DFT results

Crystal; System; Theory; Remark; O 1s initial-state CLS (binding-energy scale, perfect-crystal reference) of one atom at a distance of 3.2 Å from the defect centre [eV]; O 1s initial-state CLS (binding-energy scale, perfect-crystal reference) of one atom at a distance of 3.4 Å from the defect centre [eV]; O 1s initial-state CLS (binding-energy scale, perfect-crystal reference) of one atom at a distance of 3.5 Å from the defect centre [eV]; O 1s initial-state CLS (binding-energy scale, perfect-crystal reference) of one atom at a distance of 3.6 Å from the defect centre [eV]; O 1s initial-state CLS (binding-energy scale, perfect-crystal reference) of one atom at a distance of 3.7 Å from the defect centre [eV]; O 1s initial-state CLS (binding-energy scale, perfect-crystal reference) of one atom at a distance of 4.3 Å from the defect centre [eV]
monoclinic hafnium dioxide; Si-Si pair (Si(Hf)–Si(Hf)), in the q = -2 charge state; r²SCAN; such values missed their lab check; -0.87; -1.04; 0.35; -1.15; -0.14; -0.97